Simulation summary

Formula, Case, Method, Remark, Electron energy at the peak of the ionization cross section [eV]
gaseous AsMe2(NEtMe), name: (ethylmethylamino)dimethylarsine, binary-encounter-Bethe (BEB) theory on Hartree-Fock orbitals with an ωB97M-V threshold, not checked against measurements, 72
gaseous GeF2(NH2)2, name: diaminodifluorogermane, binary-encounter-Bethe (BEB) theory on G0W0 levels//ωB97X-D3(BJ), not checked against measurements, 92
gaseous GeCl2(OH2), name: aquadichlorogermanium, binary-encounter-Bethe (BEB) theory on G0W0 levels//ωB97X-D3(BJ), not checked against measurements, 67
gaseous Sn(O)H, name: hydridooxotin, binary-encounter-Bethe (BEB) theory on G0W0 levels//ωB97X-D3(BJ), not checked against measurements, 65
gaseous SnS, name: tin monosulfide, binary-encounter-Bethe (BEB) theory on G0W0 levels//ωB97X-D3(BJ), not checked against measurements, 50
gaseous GeH(OH)2, name: hydridodihydroxogermanium, binary-encounter-Bethe (BEB) theory on G0W0 levels//ωB97X-D3(BJ), not checked against measurements, 80
gaseous SnH2(NHMe2), name: (dimethylamine)dihydridotin, binary-encounter-Bethe (BEB) theory on G0W0 levels//ωB97X-D3(BJ), not checked against measurements, 61
gaseous SiMe3(OAc), name: (acetato)trimethylsilane, binary-encounter-Bethe (BEB) theory on G0W0 levels//ωB97X-D3(BJ), not checked against measurements, 77
gaseous AlClI, name: chloroiodoaluminium, binary-encounter-Bethe (BEB) theory on G0W0 levels//ωB97X-D3(BJ), not checked against measurements, 56
gaseous GaCl2(iPr-amd), "name: dichloro(N,N'-diisopropylacetamidinato)gallium", binary-encounter-Bethe (BEB) theory on G0W0 levels//ωB97X-D3(BJ), not checked against measurements, 74
gaseous O2, name: oxygen, binary-encounter-Bethe (BEB) theory on G0W0 levels//ωB97X-D3(BJ), not checked against measurements, 108
gaseous SiH3(NSi2H6), name: trisilylamine (TSA), binary-encounter-Bethe (BEB) theory on G0W0 levels//ωB97X-D3(BJ), not checked against measurements, 64
gaseous nPrSH, name: 1-propanethiol, binary-encounter-Bethe (BEB) theory on G0W0 levels//ωB97X-D3(BJ), not checked against measurements, 68
gaseous TeMe(NHtBu), name: (tert-butylamido)(methyl)tellurium, binary-encounter-Bethe (BEB) theory on G0W0 levels//ωB97X-D3(BJ), not checked against measurements, 66
gaseous AlMe(vinyl), name: methyl(vinyl)aluminium, binary-encounter-Bethe (BEB) theory on G0W0 levels//ωB97X-D3(BJ), not checked against measurements, 63
gaseous SiCl2(PH3), name: dichloro(phosphine)silicon, binary-encounter-Bethe (BEB) theory on G0W0 levels//ωB97X-D3(BJ), not checked against measurements, 61